Crystal; Symmetry; System; Method; Remark; Formation energy [eV atom⁻¹]
NbVW2S7Se; Pm; -; LDA+SOC; doubtful: it includes the strain energy of another functional's geometry; -0.99
GaAl2B2N5; Cm; -; SevenNet-l3i5 (machine-learned potential); -; -0.91
MoSi; P213; -; PBEsol; doubtful: it includes the strain energy of another functional's geometry; -0.42
KZnBi; P4/nmm; -; PBEsol+D3; doubtful: it includes the strain energy of another functional's geometry; -0.24
Al5GaN6; P31m; -; PBEsol; -; -1.32
Cd3ZnS4; P-43m; -; PBEsol; -; -0.66
HfSnGe2O8; I-4; -; PBE; doubtful: it includes the strain energy of another functional's geometry; -2.03
1T-TiSSe; P3m1; ultrathin sheet, 1 monolayer; r²SCAN; doubtful: it includes the strain energy of another functional's geometry; -1.40
Ga8Te3SeS4; -; ultrathin sheet; MS2; doubtful: it includes the strain energy of another functional's geometry; -0.48
Sn2NBr; -; ultrathin sheet; SCAN; doubtful: it includes the strain energy of another functional's geometry; -0.14
Si5C4Ge; Imm2; -; PBEsol; -; -0.01
In5GaAsSb5; Cm; -; r²SCAN; -; -0.24
Rb2CdICl3; Immm; -; PBE+D3(BJ); -; -1.58
CsRbSnI6; F-43m; -; BLYP; -; -0.95
alpha-molybdenum digermanide; -; -; PBE; -; -0.18
Cs2Pd2PtSe4; Fmmm; -; LDA; -; -0.74
Fe4Ni; C2/m; -; PBEsol; -; 0.04
InGaP2; Cm; -; r²SCAN+D3(BJ); doubtful: it includes the strain energy of another functional's geometry; -0.27
La6In2CO; P4/mmm; -; RPBE; doubtful: it includes the strain energy of another functional's geometry; -0.86
K2AgNbS4; Fddd; -; r²SCAN; -; -1.19
SiGeN2O; P21; -; SevenNet-l3i5 (machine-learned potential); -; -1.11
HfZrS2Te2; Pm; -; r²SCAN; doubtful: it includes the strain energy of another functional's geometry; -1.40
Sc2Ge2S5; P-3m1; -; PET-OMat-S (machine-learned potential); doubtful: it includes the strain energy of another functional's geometry; -1.10
C11b Zr2Pd; -; -; MACE-MPA-0 (machine-learned potential); -; -0.50
Cs3RbAu7Sn2; R3m; -; PBEsol; -; -0.32
PtNiGeSi; Pmn21; -; PBE; doubtful: it includes the strain energy of another functional's geometry; -0.48
Al3In3Se4S2; -; ultrathin sheet; PBEsol+D3(BJ); doubtful: it includes the strain energy of another functional's geometry; -0.51
ReWS4; Pm; ultrathin sheet, 1 monolayer; SevenNet-l3i5 (machine-learned potential); doubtful: it includes the strain energy of another functional's geometry; -0.64
Zn3CdTe2Se2; Fmm2; -; r²SCAN; -; -0.67
CdZn2S2Se; P3m1; -; vdW-DF; doubtful: it includes the strain energy of another functional's geometry; -0.73
AgCu3O2; Cmce; -; LDA; -; -0.42
CoNiSi2; Pmc21; -; PBEsol; -; -0.62